Q: What does ωB97M-V//ωB97X-D3(BJ) give for PF3 neutral loss (Pt(PF3)2⁻ → Pt(PF3)⁻, gas phase) (remark: not checked against measurements)?
A: The energy of dissociation at 0 K is 1.66 eV.

Q: What does ωB97M-V//ωB97X-D3(BJ) give for the gas-phase dissociation InMe2(NH2)⁻ → InMe2⁻ + NH2 (remark: not checked against measurements)?
A: The energy of dissociation at 0 K is 2.24 eV.

Task: estimate the ωB97M-V//ωB97X-D3(BJ) result for the gas-phase dissociation Si(NEt2)⁺ → Si + NEt2⁺ (rearranged) (remark: not checked against measurements).
Answer: energy of dissociation at 0 K 3.08 eV

Q: What does ωB97M-V//ωB97X-D3(BJ) give for the gas-phase dissociation RuCp2⁺ → RuCp + Cp⁺ (remark: not checked against measurements)?
A: The energy of dissociation at 0 K is 7.03 eV.

Q: What does ωB97M-V//ωB97X-D3(BJ) give for gas-phase elimination of an atomic fluorine anion from GaF2Cl⁻ to leave GaFCl (remark: not checked against measurements)?
A: The energy of dissociation at 0 K is 3.64 eV.

Q: What does ωB97M-V//ωB97X-D3(BJ) give for the gas-phase dissociation SiH3(dmp)⁺ (rearranged) → SiH3⁺ + dmp (dmp: 3-dimethylaminopropyl) (remark: not checked against measurements)?
A: The energy of dissociation at 0 K is 3.99 eV.

Q: What does ωB97M-V//ωB97X-D3(BJ) give for the gas-phase dissociation HfCl(NMe2)3⁻ → Hf(NMe2)3 + Cl⁻ (remark: not checked against measurements; the ion is at best metastable; a dipole-bound anion wouldn't show in this basis)?
A: The energy of dissociation at 0 K is 1.72 eV.

Q: What does ωB97M-V//ωB97X-D3(BJ) give for the gas-phase dissociation GeHMeCl⁻ → GeMeCl⁻ + H (remark: not checked against measurements)?
A: The energy of dissociation at 0 K is 2.95 eV.

Q: What does ωB97M-V//ωB97X-D3(BJ) give for the gas-phase dissociation FeCl2(CO)⁺ → FeCl2 + CO⁺ (remark: not checked against measurements)?
A: The energy of dissociation at 0 K is 5.03 eV.

Task: estimate the ωB97M-V//ωB97X-D3(BJ) result for the gas-phase dissociation HfI⁺ → Hf⁺ + I (remark: not checked against measurements; includes a large, rough spin-orbit shift; spin-contaminated; an atom's spin-orbit lowering may be too small).
Answer: energy of dissociation at 0 K 2.95 eV

Task: estimate the ωB97M-V//ωB97X-D3(BJ) result for the gas-phase dissociation C2H5⁻ → CH3CH⁻ + H (parent molecule: ethyl radical) (remark: not checked against measurements; more diffuse functions might bind the anion more; the ion is at best metastable).
Answer: energy of dissociation at 0 K 3.98 eV

Q: What does ωB97M-V//ωB97X-D3(BJ) give for the gas-phase dissociation Si(nBu)Cl2⁺ → Si(nBu)Cl + Cl⁺ (remark: not checked against measurements)?
A: The energy of dissociation at 0 K is 9.62 eV.